At the PBEsol (partly with r2SCAN force constants) + T-matrix and Boltzmann transport level, the P interstitial in 3C-silicon carbide (charge +1, no free-carrier scattering) (remark: the same calculation in r2SCAN missed its lab check on dopants that give free carriers; the defect's scattering is probably a little low; may not be converged in the phonon mesh; from a small supercell, whose images affect the defect strongly) shows a threshold defect concentration (lowering the lattice thermal conductivity at 300 K by 10%) of 2e+18 cm⁻³ and a threshold defect concentration (lowering the lattice thermal conductivity at 300 K by 50%) of 3.8e+19 cm⁻³.

At the HSE06 (partly with r2SCAN force constants) + T-matrix and Boltzmann transport level, C at the O position in rutile germanium dioxide (charge -1, 1 unpaired electron, no free-carrier scattering, averaged over directions) (remark: the same calculation in r2SCAN missed its lab check on dopants that give free carriers; the defect's scattering is probably a little low; leaves out scattering by the defect's spin or reorientation) shows a threshold defect concentration (lowering the lattice thermal conductivity at 300 K by 10%) of 1.3e+20 cm⁻³.

At the PBEsol (partly with r2SCAN force constants) + T-matrix and Boltzmann transport level, vanadium at the Mg position in periclase (magnesium oxide) (charge +1, 2 unpaired electrons, no free-carrier scattering) (remark: the same calculation in r2SCAN missed its lab check on dopants that give free carriers; the defect's scattering is probably a little low; leaves out scattering by the defect's spin or reorientation; sensitive to a small gap between the defect's levels) shows a threshold defect concentration (lowering the lattice thermal conductivity at 300 K by 10%) of 7.7e+19 cm⁻³.

At the PBEsol (partly with r2SCAN force constants) + T-matrix and Boltzmann transport level, Be at the In position in c-indium oxide (C2-symmetric In site, charge +3, Be relaxed off the site, no free-carrier scattering) (remark: the same calculation in r2SCAN missed its lab check on dopants that give free carriers; the defect's scattering is probably a little low) shows a threshold defect concentration (lowering the lattice thermal conductivity at 300 K by 10%) of 2.8e+19 cm⁻³ and a threshold defect concentration (lowering the lattice thermal conductivity at 300 K by 50%) of 4.9e+20 cm⁻³.